Computed values

At the r2SCAN meta-GGA level, Mn at the Σ9 (114)[1-10] symmetric tilt boundary in body-centred cubic Mo (substituted for Mo, areal solute concentration 1.19 atoms/nm²) shows a minimum Mn-Mo internuclear distance of 2.46 angstrom, a Bader partial charge on the Mn solute of -0.17 e and a grain boundary expansion relative to the clean boundary, measured along the boundary normal of -0.06 angstrom.

According to RPBE + defect scattering theory, a Fe dopant on a Co site (Fe_Co) in cubic cobalt disilicide (CoSi2) (Fm-3m) (remark: not checked against measurements) has a specific residual resistivity (dilute limit) of 1.18 μΩ cm per at.%.

According to r2SCAN-D4//ωB97X-D3(BJ), the gas-phase abstraction Ru(PhEt)(chd) + H → Ru(cyclo[C(CH2CH2)CHCHCHCHCH])(chd) + H2 (PhEt: ethylbenzene, chd: 1,3-cyclohexadiene) (remark: the same calculation in ωB97M-V missed its lab check on activation energies) has an enthalpy barrier at 298 K with respect to the free reactants on the doublet potential energy surface of 9.4 kJ mol⁻¹.

At the r2SCAN+rVV10 level, the reaction [C4H9O3P]H* + Ru(EtCp)2 → [C4H9O3P]Ru(EtCp)* + EtCpH (Ru(EtCp)2 = bis(ethylcyclopentadienyl)ruthenium) at a full inhibitor layer of butylphosphonic acid (bound by BuPO3H2 + OH* → PC4H10O3* + H2O; 5.6 per nm²) on Cu native-oxide surrogate, Cu2O(100) with 5.6 bridging OH per square nanometer (simulation cell cross-section 1.43 nm²) (remark: not checked against measurements; a surface atom is drawn up, over an unknown barrier; crowded by its periodic images; from a constrained structure, not a true saddle) shows an ETS − EIS, with the adsorbed state as initial state (IS) of 8.52 eV.

At the r2SCAN+rVV10//rev-vdW-DF2 level, CCCC* dissociation to 2 C2* on the Al/Rh termination of RhAl(110) (remark: the same calculation in rev-vdW-DF2 missed its lab check) shows a transition-state energy relative to the adsorbed reactant of 1.28 eV.

At the RPBE level, normal Ga-O bond near the interface of a-Al2O3 on a-InGaZnO4 (2.3 Å into the amorphous InGaZnO4 from interface 1, total charge 0, reaction: among the atoms of Ga-O + HF, a step that breaks Ga-O and O-H and forms O-H) (remark: one path at one site in one model; a more direct path may be much lower; not checked against measurements) shows an Ea (forward) of 0.47 eV and an energy of the transition state relative to the final state of 0.48 eV.

At the HSE06 hybrid DFT level, the oxygen monovacancy (V_O) in monoclinic hafnium(IV) oxide (uncharged defect on a 4-coordinated O site) (remark: a lower structure may have been missed; this charge state may not be the stable one) shows a vacancy–Hf distance (2 nearest Hf atoms) of 2.13 angstrom, a distance from the vacancy site to the 3rd–4th closest Hf atoms of 2.23 angstrom, a vacancy–O distance (2 nearest O atoms) of 2.50 angstrom and a distance of the 3rd closest oxygen atom from the vacancy center of 2.58 angstrom.

According to r2SCAN+rVV10, Si dangling bond back-bonded to two Si and one O near the interface of the HfO2/SiO2/Si(001) stack (0.5 Å into the Si from interface 4, the lower (001) face of Si against SiO2, total charge 0, reaction: Si-H + H2O → Si-OH + H2) (remark: one path at one site in one model; more than one step, with one saddle converged; not checked against measurements) has an energy at the top of the reaction barrier, taking the isolated uncharged passivated site plus H2O in vacuum as zero of 0.85 eV.

At the r2SCAN+rVV10 level, Sn(NMe2)4 adsorbed on bare Si(100), with buckled dimers (p(2×2)) (non-dissociative adsorption, θ = 0.85 nm⁻²) (remark: at best metastable, as a reacted form is lower in r2SCAN+rVV10) shows a shortest N-Si bond length between adsorbate and surface of 1.93 angstrom, a largest-magnitude change in Sn-N bond length on adsorption (signed) of 0.259 angstrom and a largest-magnitude change in C-N bond length on adsorption (signed) of 0.047 angstrom.

At the CCSD(T)//ωB97X-D3(BJ) level, the gas-phase dissociation AlMe3(OMe2) → AlMe2(OMe2) + CH3 (remark: not checked against measurements) shows a BDE at 0 K of 3.68 eV.

At the ωB97M-V//ωB97X-D3(BJ) level, gaseous GeCl2(OAc) (name: (acetato)dichlorogermanium) (remark: not checked against measurements) shows an adiabatic ionization energy (AIE) of 7.16 eV.

According to r2SCAN+rVV10, the reaction Y(hfac)3* + 3 H* (on O) → Y vacancy holding 3 H + Y(hfac)3(g) at a top Y atom (originally bonded to 5 O) on clean bixbyite Y2O3(111) (1.94 nm^2 surface supercell) (remark: not checked against measurements; a state may be metastable) has an etch product desorption energy of 6.60 eV.

According to LAK on r2SCAN geometries, 4H-SiC (P63mc) doped with 3.8×10²⁰ cm⁻³ Al (0.781% of the Si sublattice) (r2SCAN cell dimensions of the dopant-free crystal, periodic neutral dopants, h site 4-fold coordinated by C, local point group 3m, spin-orbit effects excluded) (remark: the same calculation in HSE06 missed its lab check; another form is close in energy, and other methods may prefer it) has a Drude effective mass for an equal density of holes in the rigid bands of the undoped host of 1.17 m_0 and an unscreened intraband plasma energy ħω_p of the dopant-free host with the Fermi level rigidly shifted to the same hole density of 0.666 eV.

At the r2SCAN+rVV10 level, the reaction Si-CH3 + H2 → Si-H + CH4 of one molecule with one Si-CH3 bond in hydrogenated amorphous silicon carbide (SiC:H) with 42% H (modelled as Si40C44H60) (at one 1.89 Å bond picked for a low transition state, with the attacked Si bonded to 3 C and 1 Si, and the leaving C to 3 H and 1 Si at angles of 107°, 107° and 119° to the bond) (remark: this method missed its lab check on reaction energies; the glass is a bond-switching model) shows an overall reaction energy from the separated molecule and glass to the reacted glass and gaseous by-product (negative if exothermic) of -0.38 eV.

At the transition-state theory on CCSD(T)//PBE0-D3(BJ) level, the gas-phase reaction SeH(OtBu) → Se + tBuOH (remark: not checked against measurements; the products need a change of spin) shows a log10(k∞/s⁻¹) at 200 °C of -4.8, a log10(k∞/s⁻¹) at 300 °C of -1.6 and a log10(k∞/s⁻¹) at 400 °C of 0.6.

At the B2GP-PLYP-D3(BJ)//ωB97X-D3(BJ) level, the gas-phase dissociative ionization e⁻ + Ru(allyl)Cl(CO) → Ru(allyl)(CO)⁺ + Cl + 2 e⁻ (remark: not checked against measurements) shows a thermochemical reaction threshold ΔE(0 K) of 11.08 eV.

At the RPBE-D3//r2SCAN+rVV10 level, AlEt3 adsorbed on α-quartz SiO2(0001) with 9.7 geminal silanols per nm² (coverage 0.70 per nm², intact) (remark: the same calculation in r2SCAN+rVV10 missed its lab check; counts from the monomer, though the vapour can be largely dimers) shows an Ead (negative values indicate attraction to the surface) of -0.91 eV.

According to r2SCAN-D4/SMD//B3LYP-D4, the breaking of the Si-O bond in a cluster model of SiO2, Si(OSiH3)(OH)2-OSiH3, on reaction with HF in the aqueous phase (microsolvated by 2 extra waters, 1 mol/L etchant, associative route) (remark: this method missed its lab check; the change with temperature is unreliable) has a per-bond log10 TST rate (rate in s⁻¹) for 1 M etchant at T = 80 °C of 3.0.

At the HSE06 + transition-state theory with a kT/h prefactor level, near-interface oxygen vacancy in a-HfO2/a-InGaZnO4 (1.5 Å into the amorphous HfO2 from interface 2, total charge +1, reaction: H in the O vacancy → the vacancy + H on a nearby anion) (remark: one path at one site in one model; not checked against measurements) shows a log10 kf (kf in s⁻¹, ZPE-corrected) at 125 °C of 0.2, a log10 kf (kf in s⁻¹, ZPE-corrected) at 400 °C of 5.6, a log10 of the backward rate constant in s⁻¹, including ZPE correction, at 125 °C of 3.6 and a log10 of the backward rate constant in s⁻¹, including ZPE correction, at 400 °C of 7.6.

According to r2SCAN+rVV10, acetylacetone (enol) adsorbed on bare β-Ga2O3(010) (coverage 0.73 per nm², reacted: split into C5H7O2 (on Ga) and H (on O), 1 O-H bond opened) (remark: the surface is metastable, as it has a lower form; other products may be lower) has a reactive chemisorption energy, gas-phase reference (negative = exothermic) of -3.34 eV.

According to LAK on r2SCAN geometries, a Zn atom (neighbours O at 1.79, 1.84 and 2.07 Å; nearest metal In at 2.94 Å; 2.11 Å from the defect) at an O vacancy (charge +2; the missing O was bonded to 1 In, 1 Ga and 1 Zn; nearest metals Zn at 2.1 Å, In at 2.5 Å, Ga at 3.0 Å, Ga at 3.1 Å and Ga at 3.5 Å) in InGaZnO4 quenched into the amorphous state at 270 K ps⁻¹ (remark: such values missed their lab check; a learned potential made the glass; the sign means little, as η is near 1) has a C_Q (e²qQ/h) of ⁶⁷Zn of -50.3 MHz and a η (EFG) of 0.97.

According to RPA@PBEsol//r2SCAN+rVV10, AlMe3 adsorbed on the bare palladium (111) surface (non-dissociative adsorption, θ = 0.95 nm⁻²) (remark: not checked against measurements; partly dissociated, with a bond stretched by over 18%; counts from the monomer, though the vapour can be largely dimers) has an Ead (negative values indicate attraction to the surface) of -1.78 eV.

According to ωB97M-V//ωB97X-D3(BJ), gaseous OsO3F2 (name: difluorotrioxoosmium) (remark: not checked against measurements) has a vertical electron affinity (VEA) of 3.94 eV and an adiabatic electron affinity of 4.18 eV.

At the harmonic transition-state theory on RPBE//rev-vdW-DF2 level, Ta(NH3)F3* → Ta(NH2)F3* + H* on the N-terminated ε-TaN(10-11) surface shows a 200 °C forward rate constant, log10(k/s⁻¹) of 5.5, a 300 °C forward rate constant, log10(k/s⁻¹) of 6.8, a 400 °C forward rate constant, log10(k/s⁻¹) of 7.7 and a log10 kb (s⁻¹ per site, unit coverages) at 300 °C of -6.6.